Q: What does DFT-PBEsol give for a V_W (q = 0) center (site 1 of 2) in monoclinic O₃W [P2₁/c] (32-atom simulation cell, O-rich chemical potentials)?
A: The formation energy E_f is 3.06 eV.

Q: What does WC give for a (11-20) slab of trigonal F₆HfLi₂ [P-31m] (10.1 Å slab) (remark: doubtful: it includes the strain energy of another functional's geometry)?
A: The surface energy per unit area is 1.06 J/m^2.

Q: What does DFT-PBEsol give for monoclinic InN₆Sc₂Y₃ [Pm]?
A: The a-axis length is 5.763 Å, the cell parameter along the b axis is 3.329 Å and the cell parameter along the c axis is 8.138 Å.

Q: What does optB88-vdW give for a (100) slab of tetragonal O₆SnSr₂Ti [P4/mbm] (8.5 Å slab) (remark: doubtful: it includes the strain energy of another functional's geometry)?
A: The surface energy per unit area is 1.37 J/m^2.

Task: estimate the DFT-PBE result for a (11-20) slab of rhombohedral AsSb [R3m] (6.1 Å slab).
Answer: IP 4.61 eV

Q: What does DFT (LDA) give for a (010) slab of orthorhombic AlInN₂ [Pmc2₁] (17.4 Å slab)?
A: The IP is 5.43 eV.

Q: What does DFT-PBE give for a (010) slab of orthorhombic BiISe [Pnma] (4.2 Å slab)?
A: The IP is 6.00 eV.
Experimentally, BiISe (Pnma) has an ionisation energy of 6.3 eV (approximate; BiOI contamination observed on sample surface).

Q: What does DFT-PBE give for the (110) surface of zinc-blende GaAs [F-43m] (14.2 Å film)?
A: The conduction band minimum below the vacuum level is 4.15 eV.
In the lab, the (110) surface of GaAs (F-43m) shows an electron affinity of 4.07 eV (single crystal, (110) face, photoelectric threshold minus gap).